Computed values

According to ωB97M-V without VV10//ωB97X-D3(BJ), gaseous SiClBr2 (name: dibromochlorosilyl radical) (remark: not checked against measurements) has a mean static electronic polarizability volume α′ of 12.7 Å3.
According to ωB97M-V without VV10//ωB97X-D3(BJ), gaseous Hf(NEt2) (name: (diethylamido)hafnium) (remark: not checked against measurements) has a mean static electronic polarizability volume α′ of 22.4 Å3.
At the ωB97M-V without VV10//ωB97X-D3(BJ) level, gaseous Co(MeCp) (name: (methylcyclopentadienyl)cobalt) (remark: not checked against measurements) shows a mean static electronic polarizability volume α′ of 13.5 Å3.
At the ωB97M-V without VV10//ωB97X-D3(BJ) level, gaseous BBr2(SH) (name: dibromo(sulfanyl)borane) (remark: not checked against measurements) shows a mean static electronic polarizability volume α′ of 11.6 Å3.
At the ωB97M-V without VV10//ωB97X-D3(BJ) level, gaseous AsH(NHMe)2 (name: bis(methylamino)arsine) (remark: not checked against measurements) shows a mean static electronic polarizability volume α′ of 11.3 Å3.
At the ωB97M-V without VV10//ωB97X-D3(BJ) level, gaseous InCp (name: (cyclopentadienyl)indium) (remark: not checked against measurements) shows a mean static electronic polarizability volume α′ of 14.5 Å3.
According to ωB97M-V without VV10//ωB97X-D3(BJ), gaseous Zr(OMe)2 (name: dimethoxozirconium) (remark: not checked against measurements; a ground state's spin is unsure; spin-contaminated) has a mean static electronic polarizability volume α′ of 18.2 Å3.
At the ωB97M-V without VV10//ωB97X-D3(BJ) level, gaseous WCp(CO)2 (name: dicarbonyl(cyclopentadienyl)tungsten) (remark: not checked against measurements; a ground state's spin is unsure) shows a mean static electronic polarizability volume α′ of 18.6 Å3.
At the ωB97M-V without VV10//ωB97X-D3(BJ) level, gaseous MoO2MeCl (name: chloro(methyl)dioxomolybdenum) (remark: not checked against measurements) shows a mean static electronic polarizability volume α′ of 10.6 Å3.
According to ωB97M-V without VV10//ωB97X-D3(BJ), gaseous Ru(PF3)4 (name: tetrakis(trifluorophosphine)ruthenium) (remark: not checked against measurements) has a mean static electronic polarizability volume α′ of 19.7 Å3.
According to ωB97M-V without VV10//ωB97X-D3(BJ), gaseous [CuF]2 (name: copper monofluoride dimer) (remark: not checked against measurements) has a mean static electronic polarizability volume α′ of 6.50 Å3.
At the ωB97M-V without VV10//ωB97X-D3(BJ) level, gaseous Fe(C4H6)(CO)2 (name: (butadiene)dicarbonyliron) (remark: not checked against measurements; a ground state's spin is unsure) shows a mean static electronic polarizability volume α′ of 16.6 Å3.
At the ωB97M-V without VV10//ωB97X-D3(BJ) level, gaseous SnCl3(NHMe) (name: trichloro(methylamido)tin) (remark: not checked against measurements) shows a mean static electronic polarizability volume α′ of 14.9 Å3.
At the ωB97M-V without VV10//ωB97X-D3(BJ) level, gaseous GaCl(OH) (name: chloro(hydroxo)gallium) (remark: not checked against measurements) shows a mean static electronic polarizability volume α′ of 7.71 Å3.
According to ωB97M-V without VV10//ωB97X-D3(BJ), gaseous CoOF2 (name: difluorooxocobalt) (remark: not checked against measurements) has a mean static electronic polarizability volume α′ of 4.86 Å3.
At the ωB97M-V without VV10//ωB97X-D3(BJ) level, gaseous Ge(OH)(OtBu) (name: (tert-butoxo)(hydroxo)germanium) (remark: not checked against measurements) shows a mean static electronic polarizability volume α′ of 13.4 Å3.